Calculated properties

Formula & System & Method & Remark & Momentum-transfer cross section (at 100 eV) [Å²] & Momentum-transfer cross section (at 300 eV) [Å²] & Momentum-transfer cross section (at 1000 eV) [Å²] & Momentum-transfer cross section (at 3000 eV) [Å²] \\
\hline
isolated neutral Al–Cr atom pair & lowest electronic state found, classical scattering, repulsive part of the potential, vs. center-of-mass energy & scalar-relativistic r2SCAN & not checked against measurements & 3.04 & 1.74 & 0.782 & 0.353 \\